[DFT-PBE] InAlS3 (R-3), neutral Al vacancy, 30-atom cell: mean outward displacement of first-shell atoms from the defect site = -0.033 angstrom, maximum atomic displacement in the host lattice = 1.092 angstrom
[PBE+D3(BJ)] NbWS2Te2 (P3m1), neutral Te vacancy (next to 3 Nb), 24-atom cell: mean outward displacement of first-shell atoms from the defect site = 0.130 angstrom, maximum atomic displacement in the host lattice = 0.301 angstrom